Calculations on the Cd2GeAs4(100) surface (No. 62) with r2SCAN meta-GGA yield a surface energy per unit area of 0.51 J/m².
With DFT (PBEsol), we obtain for the MAX-phase GaTi2C(10-10) surface a surface energy per unit area of 2.15 J/m².
Calculations on CuHf2Si2 (No. 12) with r2SCAN meta-GGA yield a volume of 15.8 A^3/atom.
Calculations on the (112) surface of MoTc2B (Cmcm) with r2SCAN meta-GGA yield a surface energy per unit area of 3.18 J/m².
Calculations on PtCuAsSe2 (No. 36) with r2SCAN meta-GGA yield a volume of 19.5 A^3/atom.
With r2SCAN meta-GGA, we obtain for InGaAl2O6 (Cm) a density of 5.15 g/cm3, an energy above the convex hull of competing phases of 65 meV atom⁻¹ and a cohesive energy of 5.52 eV/atom.
Calculations on double perovskite neodymium magnesium titanate with HSE06 hybrid DFT (remark: 4f levels left out) yield a theoretical minimum vertical gap between the valence and conduction bands of 5.11 eV.
Calculations on AgHoTe2 (No. 113) with r2SCAN meta-GGA yield a clamped-ion permittivity ε∞ computed with the r2SCAN functional of 9.72.